DFT results

Within r2SCAN+rVV10, one K atom on a free-standing graphene monolayer with a divacancy and 4 substitutional O at its rim (remark: not checked against measurements) is found to have a barrier to pass through the sheet from where it lands of 3.50 eV.
Within r²SCAN, the 36 Ga atoms in amorphous oxide of Ga and Zn in the atomic ratio 1:1 (defect-free, quenched sample 2) (remark: not checked against measurements; a learned potential made the glass) is found to have a standard deviation over atoms of the initial-state Ga 1s shift of 0.22 eV, a lowest initial-state Ga 1s binding-energy shift (relative to their mean) of -0.40 eV and a highest initial-state Ga 1s binding-energy shift (relative to their mean) of 0.47 eV.
Within r2SCAN+rVV10, bis(1-dimethylamino-2-propoxo)nickel adsorbed on hydroxylated α-Al2O3(0001), with 15.3 bridging OH per nm² (coverage 0.73 per nm², intact) (remark: not checked against measurements) is found to have an adsorption energy (negative if bound) of -1.35 eV.
the gas-phase DEA channel Ru(CO)5 + e⁻ → Ru(CO)4⁻ + CO was studied in PBE0-D3(BJ)//ωB97X-D3(BJ) (remark: not checked against measurements), where its thermochemical threshold energy at 0 K equals -0.49 eV.
LaRh2Ge2 (I4/mmm) (r2SCAN structure) was studied in r²SCAN, where its product ρλ of resistivity and mean free path (constant mean free path, along a) equals 22.7 ×10⁻¹⁶ Ω m², its product ρλ of resistivity and mean free path (constant mean free path, along c) equals 10.8 ×10⁻¹⁶ Ω m² and its product ρλ of resistivity and mean free path (constant mean free path, from the conductivity's mean over directions) equals 16.6 ×10⁻¹⁶ Ω m².
Within LAK on r2SCAN geometries, a Ga atom (bonded to 5 O; 3.50 Å from the defect) at an O vacancy (charge 0; the missing O was bonded to 1 In, 1 Ga and 2 Zn; nearest metals In at 1.5 Å, Ga at 1.8 Å, Zn at 2.2 Å, Zn at 2.7 Å and Ga at 3.5 Å) in melt-quenched amorphous InGaZnO4 (quench rate 3 K/ps) (remark: such values missed their lab check; a learned potential made the glass; includes a lasting rearrangement of the glass) is found to have a quadrupole coupling C_Q of ⁷¹Ga of -11.0 MHz.
The reaction GeH3* → GeH2* + H* (decomposition of an adsorbed fragment; the group's H moves to a surface Si atom that is bonded to its site, and its Ge atom bonds to a surface Si atom that is bonded to its site) at neighbouring atoms of two dimers in one row (Si-GeH3 and Si-H) on otherwise clean silicon (001)-(2×1) surface (2.36 nm² cell) was studied in transition-state theory on r2SCAN+rVV10 (remark: this method missed its lab check on barriers; a state with two lone dangling bonds may have a lower, spin-polarized form; the path was followed in a higher electronic state), where its log10 of the rate constant of crossing the barrier in s⁻¹ (400 °C) equals 8.7, its log10 of the rate constant of crossing the barrier in s⁻¹ (600 °C) equals 9.5, its log10 of the rate constant of crossing the barrier in s⁻¹ (800 °C) equals 10.0 and its log10 of the rate constant of crossing the barrier in s⁻¹ (1000 °C) equals 10.4.
The reaction HfCp(NMe2)3 → C11H22HfN3* + H* (by C-H scission; HfCp(NMe2)3 = (cyclopentadienyl)tris(dimethylamido)hafnium) at a full inhibitor layer of N,N-dimethylaniline (bound by PhNMe2 → C8H10N* + ½ H2; 1.9 per nm²) on bare ruthenium(0001) (1.57 nm² cell) was studied in rev-vdW-DF2//r2SCAN+rVV10 (remark: not checked against measurements; a product has no bond to the surface, and might desorb), where its reaction energy (from the separated reactants to the adsorbed products) equals 0.23 eV.
A loss peak (mostly the O-H stretch of hydrogen-bonded OH bonded to Mo and Si) in the infrared difference spectrum (after less before, reacting groups only, field normal to the surface, 20 cm-1 line width) of the step O-H* + O-MoCl4* → (O)2MoCl3* + HCl (earlier: MoCl5 binds at O-H and loses Cl as HCl) on amorphous SiO2 with 4.1 OH per nm² (1.5 nm² cell) was studied in r2SCAN+rVV10 (remark: such values missed their lab check in r2SCAN+rVV10; one small patch, and a learned potential made the glass; the product may have lower forms), where its harmonic wavenumber equals 3277 cm-1.
the dissociation of gaseous Co(CO)4 into Co(CO)3 and CO was studied in ωB97M-V//ωB97X-D3(BJ) (remark: not checked against measurements), where its bond dissociation energy at 0 K equals 1.07 eV.
Pca2₁ HfO2 with 3.12% Sr on cation sites, compensated by vacancies on 1.56% of O sites ((001) film at -1% biaxial strain, one quasi-random Hf31SrO63 cell, uniform polarization reversal with the polar and spacer layers swapping roles) was studied in GGA-PBEsol (remark: not checked against measurements), where its switching barrier equals 77.7 meV per formula unit, its energy of the reversed state relative to the start, with the dopants left in place equals 24.2 meV per formula unit and its spontaneous polarization (half the charge switched along c) equals 52.8 μC/cm².
a CaTiO3-based perovskite alloy with 1 La on the Ca sublattice and 1 Ga on the Ti sublattice per 8 formula units (one quasi-random cell, stress-free, space group P1, pseudocubic axes a ≤ b ≤ c) was studied in DFT-LDA (remark: the same calculation in PBEsol on the r2SCAN+rVV10 structure missed its lab check), where its optical permittivity along a equals 5.98, its optical permittivity along b equals 6.02 and its optical permittivity along c equals 5.97.
Te solute atom in the Σ9 (221)/[1-10] symmetric tilt GB of face-centred cubic Cu (substituting for Cu 3.4 Å from the boundary plane, one solute atom per 0.77 nm²) was studied in r²SCAN (remark: this method missed its lab check), where its segregation energy from a substitutional site in bulk Cu (negative if bound) equals -0.02 eV.
the aqueous equilibrium [Co(SO4)(H2O)5] + SO4²⁻ ⇌ [Co(SO4)2(H2O)4]²⁻ + H2O (ligand, in any protonation state: sulfate) was studied in r2SCAN-D4/SMD//B3LYP-D4 with 12 explicit outer waters (remark: the same calculation in ωB97M-V/SMD missed its lab check; the method's mean absolute error on like measurements is 1.9 log units), where its log10 of the binding constant at 25 °C equals 2.0.
the gas-phase EI fragmentation IrOCl + e⁻ → [IrCl]⁺ + O + 2e⁻ was studied in ωB97M-V//ωB97X-D3(BJ) (remark: not checked against measurements; unsure, as CCSD(T) disagrees), where its thermochemical threshold energy at 0 K equals 13.95 eV.
Within r2SCAN+rVV10, one Ta atom on free-standing monolayer h-BN with a divacancy (where it lands) is found to have a Bader charge of Ta of 1.59 e, a Hirshfeld moment of Ta of 0.92 μB, a net spin moment of 1 μB, a shortest Ta-N distance of 1.99 Å and a shortest Ta-B distance of 2.30 Å.
Within HSE, the H–N complex (H_i–N_i) in 4H-SiC (4H polytype, charge +1, spin 1/2, about Cs symmetry, nucleus: C with 4 Si at 1.85 to 1.91 Å, 3.73 Å from the atom with the most spin, mean of 2 alike) is found to have an isotropic ¹³C hyperfine coupling a of 16.2 MHz, an axial ¹³C hyperfine coupling b (A∥ = a + 2b) of 4.55 MHz, a net spin on the atom (in its Voronoi cell) of 0.041 electrons, a net s spin on the atom (in its PAW sphere) of 0.003 electrons and a net p spin on the atom (in its PAW sphere) of 0.024 electrons.
F on O's site in amorphous In-Ga-Zn oxide (In:Ga:Zn = 2:1:1) (at an O site originally bonded to Ga at 1.87 Å, In at 2.05 Å, In at 2.14 Å, Fermi level at the conduction band minimum, against ½F2 and ½O2) was studied in DD-PBE0 (remark: a learned potential made the glass; not checked against measurements; one site in one model), where its formation energy (charge +1) equals -0.10 eV.
Within PBE0-D3(BJ)//ωB97X-D3(BJ), the electron-induced heterolytic cleavage WF(NH2) → W(NH2)⁺ + F⁻ in the gas phase (remark: not checked against measurements; a ground state's spin is unsure) is found to have a thermochemical threshold energy at 0 K of 9.35 eV.
Within optB88-vdW//rev-vdW-DF2, AlH(CH3)2_ad on the NiAl(110) facet terminated by both Al and Ni in the presence of 12.8 preadsorbed aluminum atoms per nm² (0.94 nm² cell) (remark: the same calculation in rev-vdW-DF2 missed its lab check on clean surfaces) is found to have an adsorption energy (negative if bound) of -1.43 eV and a change in adsorption energy from the clean surface (positive if weaker) of 0.29 eV.
carbon atom replacing selenium in a free-standing 1T-HfSe2 monolayer was studied in HSE (remark: such sites, shapes and spins missed their lab check), where its net spin moment (charge +2) equals 0.0 μB, its distance from the C atom to its nearest neighbour, Se (charge +2) equals 2.08 Å, its Bader charge of the C atom (charge +2) equals -1.20 e, its net spin moment (charge +1) equals 1 μB, its distance from the C atom to its nearest neighbour, Se (charge +1) equals 1.99 Å and its Bader charge of the C atom (charge +1) equals -1.27 e.
the Cl2 adsorption complex on clean Mo(110) (coverage 0.89 per nm², reacted: split into 2 × Cl (on Mo), 1 Cl-Cl bond opened) was studied in RPBE (remark: the same calculation in r2SCAN+rVV10 missed its lab check), where its reactive adsorption energy from the gas (negative if exothermic) equals -5.19 eV.
Within optB86b-vdW on r2SCAN geometries, dissolved Ru in Nb4N3 (I4/mmm) (rich limits set by the pure elements or spontaneous vacancies, ignoring other compounds) (remark: not checked against measurements) is found to have an equilibrium activation energy of diffusion as an interstitial, from its most stable site (Nb-rich) of 6.33 eV and an equilibrium activation energy of diffusion as an interstitial, from its most stable site (N-rich) of 8.34 eV.
Within ωB97X-D3(BJ), the prereactive complex for MoO2Br2(g) + SiF(OSiH3)3(g) → MoO(OSi(OSiH3)3)Br2F(g) (singlet; second reactant: a molecular model of a fluoride; surface modeled: silica) is found to have an entropy at 298 K and 1 bar relative to the separated reactants of -194.2 J/(mol K), a Mo-O distance (additional bond between the two reactants) of 2.51 Å, a Mo-O Mayer bond order (additional bond between the two reactants) of 0.15 and a total Hirshfeld charge on the first reactant's atoms of 0.04 e.